Computed values

rhombohedral Sc8P3NS3 [R-3m, No. 166] by r2SCAN meta-GGA → average interband dielectric loss factor ε″ over the 800–2500 nm band 15